transition-state theory on r²SCAN+rVV10 predicts that the reaction [C6H6N]* + HfCpCl3 → Cl* + [C6H6N]Hf(C5H5)Cl2 (HfCpCl3 = trichloro(cyclopentadienyl)hafnium) at a full inhibitor layer of aniline (bound by aniline → C6H6N* + ½ H2; 5.4 per nm²), less one molecule per cell, on clean Cu(111) surface (at a gas pressure of 10 Pa, in a 1.48 nm² simulation cell) (remark: not checked against measurements; a lower path may exist; with estimated vibrations) has a log10 of the net turnover frequency in s⁻¹ at 150 °C, neglecting competing reactions of -26.4, a log10 of the net turnover frequency in s⁻¹ at 250 °C, neglecting competing reactions of -21.6 and a log10 of the net turnover frequency in s⁻¹ at 350 °C, neglecting competing reactions of -18.3.

transition-state theory on r²SCAN+rVV10 predicts that methoxo(methyl)bis(methylcyclopentadienyl)hafnium adsorbed on a full inhibitor layer of butylphosphonic acid (bound by BuPO3H2 → PC4H10O3* + ½ H2; 5.7 per nm²), less one molecule per cell, on clean Ru(0001) surface (A = 1.57 nm² per cell) (remark: not checked against measurements; the reference layer relaxed to a lower form; with estimated vibrations) has an activation energy for molecular desorption from the Arrhenius equation at 250 °C of 0.63 eV, a log10 of the prefactor of molecular desorption in s⁻¹ at 250 °C of 18.8, a lg(k_des/s⁻¹), molecular desorption, T = 150 °C of 11.2 and a lg(k_des/s⁻¹), molecular desorption, T = 250 °C of 12.7.

HSE06 on r²SCAN geometries predicts that an O vacancy (charge +1; the missing O was bonded to 3 In and 1 Ga; nearest metals Ga at 1.8 Å, In at 2.4 Å, In at 2.5 Å, In at 2.6 Å and Zn at 3.0 Å) in a-InGaZnO (In:Ga:Zn = 1:3:2) (remark: not checked against measurements; a learned potential made the glass; this form is never the stable one in HSE06) has a standard deviation of the full EPR spectrum due to In, Ga and H hyperfine splittings of 85.6 mT, a standard deviation σ of the entire In, Ga and H hyperfine pattern in ESR after removing the nucleus with the largest contribution of 33.3 mT and a spin participation ratio (as a fraction of a cell of about 170 atoms) of 0.038.

RPBE-D3//r²SCAN+rVV10 gives CH2F2 adsorbed on Si(111), with one H on each top Si atom (coverage 0.87 per nm², intact) (remark: not checked against measurements) an adsorbate binding energy Eb (more negative = stronger binding) of -0.12 eV.

r²SCAN+rVV10 gives the etch step (*O)2Si(OH)2 + HCl(g) → (*O)2SiCl(OH) + H2O(g) (HCl replacing OH) on silanol-terminated alpha-quartz SiO2 (0001) surface, 9.7 OH nm⁻², all geminal (surface area of 1.44 nm² per cell) (remark: not checked against measurements) an E_ads of the reactant prior to reaction (more negative = stronger binding) of -0.31 eV, an energy of reaction between the separated reactants and the separated products of 0.48 eV, an energy of the adsorbed product state with respect to the separated reactants of -0.06 eV and a ΔE_des of the gaseous product of 0.54 eV.

BEEF-vdW on rescaled rev-vdW-DF2 geometries gives Mo in place of one Rh atom 0.5 Å below the Si-terminated MnP-type RhSi(011) surface (axes b < a < c) (remark: the same calculation in rev-vdW-DF2 missed its lab check on pure metals) an E_sub (Mo replacing Rh, solid Mo and Rh as references) of 2.17 eV and an energy of segregation from the corresponding site 3.3 Å deep to this site (negative if favorable) of 0.32 eV.

PBE0-D4//rev-vdW-DF2 predicts that solid Ga2(C2H4S2)2(Me)2 (C2H4S2 has SMILES [S-]CC[S-]) (molecular crystal, space group P-1, Z = 1 in the primitive cell) (remark: the same calculation in rev-vdW-DF2 missed its lab check on differences between like compounds; melting and decomposition are ignored; this method overstates metal-organics' vapor pressures, on average over tenfold; a free molecule has an imaginary mode) has a log10 VP (Pa, 25 °C) of -7.1, a log10 VP (Pa, 125 °C) of -1.1, a log10 VP (Pa, 175 °C) of 0.9, a log10 VP (Pa, 225 °C) of 2.5 and a temperature giving 1 Torr saturation vapor pressure over the solid of 486 K.

r2SCAN meta-GGA gives F on O's site next to interstitial H in monoclinic HfO2 (space group P21/c) (charge -2, at a 4-fold site of O, C1 symmetry, local vibrational mode: the 2nd highest of 3) an ω_harm of 1408 cm-1 and a harmonic frequency with the defect's H replaced by D of 1011 cm-1.

a collision-limit estimate on r²SCAN-D4//PBE0-D3(BJ) gives the gas-phase reaction ScCl2(NHMe) → ScCl2 + NHMe (remark: not checked against measurements) an upper-limit estimate of log10(k∞ / s⁻¹) at T = 200 °C of -23.6, an upper-limit estimate of log10(k∞ / s⁻¹) at T = 300 °C of -16.2 and an upper-limit estimate of log10(k∞ / s⁻¹) at T = 400 °C of -11.1.

PBEsol + non-self-consistent spin-orbit coupling on rescaled r²SCAN geometries predicts that a free-standing 4.05 nm thick (111) film of Au (space group Fm-3m) (17 atomic layers) has a Fermi-level DOS per atom of 0.307 states/(eV atom).

HSE06 hybrid DFT predicts that antisite N on the Al sublattice (N_Al) in aluminum nitride (charge -3, spin 1/2, about C1 symmetry, nucleus: N with 1 N at 1.34 Å and 2 Al at 1.81 Å, 1.34 Å from the atom with the most spin) has an isotropic hyperfine parameter A_iso of ¹⁴N of 12.8 MHz, a ¹⁴N anisotropic hyperfine constant b (A∥ = a + 2b) of 21.0 MHz, a ¹⁴N nuclear quadrupole coupling constant of -3.78 MHz, an EFG asymmetry (Vxx − Vyy)/Vzz of 0.61, a Voronoi atomic spin population ρ of 0.404 electrons and a s-orbital spin population in the atom's PAW sphere of 0.009 electrons.

r2SCAN meta-GGA gives the (21-33) twin boundary in hcp Zr (remark: not checked against measurements; r2SCAN puts another bulk phase lower; may depend on the cell's size) an interfacial work of separation of 3.01 J/m².

ωB97X-D3(BJ) gives the transition state of the gas-phase protolysis Pt(MeCp)(CH3)3 + H2O2 → Pt(MeCp)(CH3)2(OOH) + CH4 (singlet path) a r(H–C) for the bond being formed of 1.36 angstrom and a MBO(H···C) for the bond being formed of 0.50.

CCSD(T)//ωB97X-D3(BJ) gives the gas-phase dissociation SiH2BrI → SiH2I + Br (remark: not checked against measurements) a bond strength (BDE, 0 K) of 3.82 eV.

transition-state theory on r²SCAN+rVV10 gives the reaction Hf(NMe2)4 → C8H23HfN4* + H* (by C-H scission; Hf(NMe2)4 = tetrakis(dimethylamido)hafnium) at a full inhibitor layer of 1,3-dimethylimidazol-2-ylidene (bound by IMe → C5H7N2* + ½ H2; 3.4 per nm²) on bare W(110) (1.48 nm² cell, gas at 10 Pa) (remark: not checked against measurements; assumes that the H is carried off; with estimated vibrations) a log10 of the net turnover frequency in s⁻¹ at 150 °C, neglecting competing reactions of -16.0, a log10 of the net turnover frequency in s⁻¹ at 250 °C, neglecting competing reactions of -14.2 and a log10 of the net turnover frequency in s⁻¹ at 350 °C, neglecting competing reactions of -13.0.

binary-encounter-Bethe (BEB) theory on Hartree-Fock orbitals with an ωB97M-V threshold predicts that gaseous GaF(OH)2 (name: fluorodihydroxogallium) (remark: not checked against measurements) has a total electron-impact ionization cross section Q_ion(15 eV) of 0.213 Å², a total electron-impact ionization cross section Q_ion(20 eV) of 1.25 Å², a total electron-impact ionization cross section Q_ion(30 eV) of 3.32 Å², a total electron-impact ionization cross section Q_ion(50 eV) of 5.53 Å², a total electron-impact ionization cross section Q_ion(70 eV) of 6.45 Å² and a total electron-impact ionization cross section Q_ion(100 eV) of 6.83 Å².